Calculated properties

[RPBE] Si diffusion in bulk hcp Ru (remark: the same calculation in r2SCAN missed its lab check): energy penalty for substitutional occupancy by Si relative to its most stable state there = 0.00 eV, energy of the Si_Ru–V_Ru pair relative to the most stable Si state there = 2.38 eV